DFT results

Compound, Space group, Theory, Remark, Result
monoclinic AgMgCr2O8, "C2/m, No. 12", DFT-r2SCAN, -, electron band mass 14.00 m_e
Y2Cu4InGe3, P-4m2, DFT-r2SCAN, -, shear modulus 49.3 GPa; tensile modulus 128 GPa; negative ratio of transverse to axial strain 0.29; mass density 7.28 g/cc; bulk modulus under hydrostatic loading 103 GPa; universal anisotropy factor AU 0.29
Au2GeP2, C2/m, DFT-r2SCAN, -, Au-5d N(EF) per eV per Au atom 0.16; Ge-4s N(EF) per eV per Ge atom 0.15; Ge-4p N(EF) per eV per Ge atom 0.34; P-3p N(EF) per eV per P atom 0.22
tetragonal Li2CePrO2Te2, "P4mm, No. 99", DFT-HSE06, 4f levels left out, calculated minimum direct band gap 2.75 eV